TaNiGa (P63/mmc, No. 194)
functional: r2SCAN meta-GGA
volumetric mass density: 12.16 g/cc
formation energy with respect to competing phases: 78 meV atom⁻¹
cohesive energy Ec: 5.47 eV/atom
Fermi-level density of states: 0.84 per eV per atom

Sb7Te13 (P-3m1)
functional: rev-vdW-DF2
enthalpy of formation: 0.0 eV/atom

gallium orthovanadate (P212121, No. 19)
functional: r2SCAN meta-GGA
remark: without LO-TO splitting
ω_max(Γ): 1013 1/cm

GeSe2 (I-42d)
functional: Meep, on r2SCAN with the gap of HSE06
metalens zone efficiency at 532 nm: 80 %